At the r2SCAN meta-GGA level, Al_Ga + H near the interface of amorphous SiO2 on amorphous InGaZnO4 (z = 6.4 Å into amorphous InGaZnO4, with z = 0 at interface 1) (remark: one site in one model; not checked against measurements) shows a binding energy (positive if bound) relative to interstitial H 6.0 Å into the amorphous InGaZnO4, Fermi level at the VBM of amorphous InGaZnO4 of 0.03 eV, an E_B, positive when bound, relative to interstitial H 6.0 Å deep in amorphous InGaZnO4, E_F at the centre of the amorphous InGaZnO4 gap of 0.03 eV and an E_b(H) referenced to H interstitial 6.0 Å inside a-InGaZnO4, bound > 0, E_F = E_C of a-InGaZnO4 of 0.03 eV.